DFT results

Within TM, Y4Te3Se3S (C2) is found to have a volume per atom of 28.7 Å3/atom.

CdHgSeTe (R3m) (+3% biaxial strain in the (0001) plane) was studied in GAM, where its volume per atom equals 37.0 Å3/atom.